{"formula": "CuTe2Cl", "case": "2D form, biaxially strained in plane by +1.2%", "xc": "r²SCAN", "ionization potential [eV]": 5.25}
{"formula": "HfSe2", "case": "2D form, biaxially strained in plane by +1.6%", "xc": "r²SCAN", "ionization potential [eV]": 6.09}
{"formula": "ordered W0.5Mo0.5Se2", "case": "2D form", "xc": "HSEsol", "remark": "doubtful: the step to a band edge, which was taken from another method's bands, may not hold here", "ionization potential [eV]": 5.45}
{"formula": "GeSb2SeTe3", "case": "2D form, uniaxial strain ε_xx = +2%, x ∥ shortest lattice vector", "xc": "PBEsol", "remark": "doubtful", "ionization potential [eV]": 5.82}
{"formula": "Sc2Te3", "case": "2D form, uniaxial strain ε_xx = +2%, x ∥ shortest lattice vector", "xc": "PBEsol", "ionization potential [eV]": 5.21}
{"formula": "ReNbS2Te2", "case": "2D form, biaxially strained in plane by +1.2%", "xc": "PBE", "remark": "doubtful", "ionization potential [eV]": 4.27}
{"formula": "Hf2TeSeS2", "case": "sheet, +1.5% biaxial strain in its plane", "xc": "WC", "ionization potential [eV]": 5.68}
{"formula": "ordered W0.5Mo0.5S2", "case": "2D form, biaxially strained in plane by +1%", "xc": "HSE06", "ionization potential [eV]": 6.30}
{"formula": "Al2BN3", "case": "2D form, biaxially strained in plane by +2%", "xc": "HSE06@PBE", "ionization potential [eV]": 6.19}
{"formula": "PdPtSe2S2", "case": "2D form, +2.25% uniaxial strain along the shortest lattice vector, other dimensions fixed", "xc": "SCAN", "ionization potential [eV]": 5.57}
{"formula": "ZrSnS4", "case": "2D form", "xc": "HSE06@PBE", "ionization potential [eV]": 7.20}
{"formula": "ordered PbSnI3.5Br0.5", "case": "2D form, biaxially strained in plane by +4%", "xc": "r²SCAN", "remark": "doubtful", "ionization potential [eV]": 6.42}
{"formula": "GaSe", "case": "2D form", "xc": "LDA", "ionization potential [eV]": 6.06}
{"formula": "Bi3Sb3SeS2Te6", "case": "2D form", "xc": "HSE06@PBE", "remark": "doubtful", "ionization potential [eV]": 5.06}
{"formula": "TiBr3", "case": "sheet, +0.75% uniaxial strain along a shortest lattice vector", "xc": "r²SCAN", "ionization potential [eV]": 5.20}
{"formula": "GeSb2Se4", "case": "sheet", "xc": "PBEsol", "remark": "doubtful", "ionization potential [eV]": 5.55}
{"formula": "SnBiSbTe4", "case": "2D form", "xc": "PW91", "ionization potential [eV]": 5.12}
{"formula": "ordered GaTe0.5Se0.5", "case": "2D form", "xc": "PBE+D3(BJ)", "remark": "doubtful", "ionization potential [eV]": 5.09}
{"formula": "MnBi2Te4", "case": "sheet, +1.6% biaxial strain in its plane", "xc": "PBEsol", "ionization potential [eV]": 4.79}
{"formula": "WS2", "case": "2D form", "xc": "r²SCAN", "ionization potential [eV]": 5.91}
{"formula": "TlGaSe2", "case": "2D form", "xc": "PBE", "remark": "doubtful", "ionization potential [eV]": 5.15}
{"formula": "Sb2Te3", "case": "2D form", "xc": "TPSS", "ionization potential [eV]": 5.03}
{"formula": "ordered In0.5Ga0.5S", "case": "2D form", "xc": "PBE0@PBE", "remark": "doubtful", "ionization potential [eV]": 7.07}
{"formula": "Sc2Se2Te", "case": "sheet", "xc": "PBE+SOC", "ionization potential [eV]": 5.40}
{"formula": "Sc2SbAsSe3Te3", "case": "2D form", "xc": "LDA", "remark": "doubtful", "ionization potential [eV]": 5.08}
{"formula": "Sc2SeTe2", "case": "2D form, in-plane uniaxial ε = +1%, ⊥ shortest lattice translation", "xc": "optB88-vdW", "remark": "doubtful", "ionization potential [eV]": 5.18}
{"formula": "In2TaNbP4Br4", "case": "sheet", "xc": "PBE", "remark": "doubtful", "ionization potential [eV]": 5.88}
{"formula": "SnO", "case": "2D form", "xc": "PBE", "ionization potential [eV]": 5.39}
{"formula": "ordered Sn0.5Ge0.5S", "case": "2D form", "xc": "PBEsol", "remark": "doubtful", "ionization potential [eV]": 4.44}
{"formula": "TiSn2S3Se3", "case": "2D form", "xc": "MS2", "remark": "doubtful", "ionization potential [eV]": 6.32}
{"formula": "W2MoS3Se3", "case": "2D form, biaxially strained in plane by +2%", "xc": "PBEsol", "remark": "doubtful", "ionization potential [eV]": 5.37}
{"formula": "AuCl", "case": "2D form, biaxially strained in plane by +1%", "xc": "SCAN", "ionization potential [eV]": 5.69}